DFT results

Within PBEsol, rhombohedral In<sub>4</sub>BP<sub>5</sub> [R3m, no. 160] (fixed Ga<sub>4</sub>BP<sub>5</sub> cell) is found to have a density of states within about 0.2 eV of the Fermi level of 0.072 states/eV per atom.